Computed values

With DFT-r2SCAN, we obtain for monoclinic Ni4Mg5Gd8 (space group P2/m, #10) a cell volume per atom of 25.3 Å³ per atom.
Calculations on cubic PdMnLiGe (space group F-43m, #216) with DFT-r2SCAN yield a cell volume per atom of 14.2 Å³ per atom.
Calculations on LuYV2O8 (space group I-4m2) with DFT-r2SCAN yield a cell volume per atom of 13.0 Å³ per atom.
Calculations on hexagonal Nb6TlS8 (space group P-6, #174) with DFT-r2SCAN yield a cell volume per atom of 18.4 Å³ per atom.
With DFT-PBE, we obtain for rhombohedral DySBr (space group R-3m, #166) a cell volume per atom of 31.2 Å³ per atom.
With DFT-r2SCAN, we obtain for hexagonal V2TaC2 (space group P6_3/mmc, #194) a cell volume per atom of 11.1 Å³ per atom.
With r²SCAN+U, we obtain for cubic MnPbF6 (space group Fm-3m, #225) a cell volume per atom of 17.8 Å³ per atom.
Calculations on cubic BiTbF6 (space group Fm-3m, #225) with DFT-r2SCAN yield a cell volume per atom of 22.1 Å³ per atom.